{"formula": "NbNiGe (0 0 1)", "sg": "I4/mmm", "case": "6.4-Å-thick slab", "xc": "r2SCAN", "DOS within ~0.2 eV of E_F [states/eV per atom]": 0.532}
{"formula": "Ca₂Ni₃CuSi₂ (112̄0)", "sg": "P3m1", "case": "6.0-Å-thick slab", "xc": "HSE12s", "DOS within ~0.2 eV of E_F [states/eV per atom]": 0.441}
{"formula": "Pd6SiSb2", "sg": "P-62m", "xc": "LDA", "DOS within ~0.2 eV of E_F [states/eV per atom]": 0.393}
{"formula": "Zr₂TiTe₆", "sg": "C2/m", "case": "freestanding sheet, 1L", "xc": "LDA", "DOS within ~0.2 eV of E_F [states/eV per atom]": 0.360}
{"formula": "Mg3Ag2Ga9", "sg": "C2/m", "case": "(010) surface, 9.6 Å film", "xc": "HSE12", "remark": "doubtful", "DOS within ~0.2 eV of E_F [states/eV per atom]": 0.307}
{"formula": "CaAuZn₃", "case": "(100)-oriented slab, ~8 Å thick, outermost Au replaced by Pt", "xc": "PBEsol", "remark": "doubtful", "DOS within ~0.2 eV of E_F [states/eV per atom]": 0.344}
{"formula": "RuRh₃", "sg": "I4/mmm", "xc": "PBEsol", "DOS within ~0.2 eV of E_F [states/eV per atom]": 1.193, "mean Fermi speed [10⁵ m/s]": 4.938, "Hill-averaged shear modulus G_H [GPa]": 190.7, "VRH Young's modulus [GPa]": 474.7, "stiffness matrix element C11 [GPa]": 499.2, "stiffness matrix element C12 [GPa]": 217.2}
{"formula": "Ti₂MoAu (1 1 0)", "sg": "Fm3̄m", "case": "4.5-Å-thick slab", "xc": "r2SCAN", "DOS within ~0.2 eV of E_F [states/eV per atom]": 0.977}
{"formula": "MoNi₂", "sg": "P6/mmm", "xc": "GAM", "DOS within ~0.2 eV of E_F [states/eV per atom]": 0.914, "mean Fermi speed [10⁵ m/s]": 3.779}
{"formula": "TiAl₈", "sg": "I4/mmm", "xc": "PBEsol", "DOS within ~0.2 eV of E_F [states/eV per atom]": 0.561}
{"formula": "CoCu₄Al₅ (1 0 0)", "sg": "C2/m", "case": "20.0-Å-thick slab", "xc": "SG4", "DOS within ~0.2 eV of E_F [states/eV per atom]": 0.395}
{"formula": "La₃Co₂Ga₃ (0 1 0)", "sg": "C2/m", "case": "8.7-Å-thick slab", "xc": "PBEsol", "DOS within ~0.2 eV of E_F [states/eV per atom]": 0.847}